Calculated properties

La₅IrSe₄ (I4/mmm)
functional: r2SCAN, with independent particles
film extinction coefficient at 365 nm: 1.15
film refractive index at 365 nm: 2.53

YRu3B2 (P6/mmm)
functional: r2SCAN, with independent particles
film extinction coefficient at 365 nm: 2.54
film refractive index at 365 nm: 2.86

A-site-ordered perovskite AgCu₃V₄O₁₂
functional: r2SCAN+U, with independent particles
film extinction coefficient at 365 nm: 1.33
film refractive index at 365 nm: 2.53

IrAg7 (Fm-3m)
functional: r2SCAN, with independent particles
film extinction coefficient at 365 nm: 2.49
film refractive index at 365 nm: 1.32

Sc₃Co₂Ge₃ (Cmcm)
functional: r2SCAN, with independent particles
film extinction coefficient at 365 nm: 2.34
film refractive index at 365 nm: 2.68

1T-TaSe2 (P-3m1)
functional: r2SCAN+rVV10, with independent particles
film extinction coefficient at 365 nm: 0.76
film refractive index at 365 nm: 2.59

GaAlSb₂ (R3m)
functional: r2SCAN+rVV10 with the gap of HSE06, with independent particles
film extinction coefficient at 365 nm: 1.54
film refractive index at 365 nm: 4.23

PrFeGe₃ (I4mm)
functional: r2SCAN, with independent particles
film extinction coefficient at 365 nm: 2.98
film refractive index at 365 nm: 2.97